## Ca4Ta2O9 [P-3c1, No. 165]
DFT-r2SCAN results
ε_inf: 3.64
frequency of the softest optical mode at the Brillouin-zone center: 68 cm-1
max. Gamma-point phonon frequency (incl. LO/TO splitting): 774 cm-1

## PbGa2O5 [Cmcm, No. 63]
r²SCANh results
ε_inf: 4.27
frequency of the softest optical mode at the Brillouin-zone center: 60 cm-1
max. Gamma-point phonon frequency (incl. LO/TO splitting): 781 cm-1

## BaAg(SO4)2 [C2/m]
HSE06, on the structure from r²SCAN results
ε_inf: 3.11

## CsCd2Br5 [P2_1/m, No. 11]
DFT-r2SCAN results
ε_inf: 3.62

## Ruddlesden-Popper Ba2PbO4
r²SCAN0 results
ε_inf: 4.03
frequency of the softest optical mode at the Brillouin-zone center: 77 cm-1
max. Gamma-point phonon frequency (incl. LO/TO splitting): 657 cm-1

## AlTa2O6 [P42/mnm]
HSE06, on the structure from r²SCAN results
ε_inf: 5.90

## CrO(PO4) [P4/n, No. 85]
HSE06, on the structure from r²SCAN+rVV10 results
ε_inf: 3.95

## Cu2MgSiSe2S2 [Pmn2_1, No. 31]
DFT-r2SCAN results
ε_inf: 6.53
frequency of the softest optical mode at the Brillouin-zone center: 48 cm-1
max. Gamma-point phonon frequency (incl. LO/TO splitting): 500 cm-1
1/ε_∞ − 1/ε_0: 0.0368

## Ca3InN3 [P6_3/m, No. 176]
DFT-r2SCAN results
ε_inf: 6.66
frequency of the softest optical mode at the Brillouin-zone center: 71 cm-1
max. Gamma-point phonon frequency (incl. LO/TO splitting): 621 cm-1
lowest IR-active phonon frequency: 168 cm-1
static birefringence: 0.272

## Ca2SnO4 [Pbam, No. 55]
DFT-r2SCAN results
ε_inf: 3.66
frequency of the softest optical mode at the Brillouin-zone center: 107 cm-1
max. Gamma-point phonon frequency (incl. LO/TO splitting): 654 cm-1
lowest IR-active phonon frequency: 114 cm-1
static birefringence: 0.323

## MgCrP2O7 [C2]
HSE06, on the structure from r²SCAN+U results
ε_inf: 2.81

## ZrSnO4 [Cmmm, No. 65]
DFT-r2SCAN results
ε_inf: 4.32
frequency of the softest optical mode at the Brillouin-zone center: 124 cm-1
max. Gamma-point phonon frequency (incl. LO/TO splitting): 765 cm-1
average polar-mode frequency ⟨ω⟩: 266 cm-1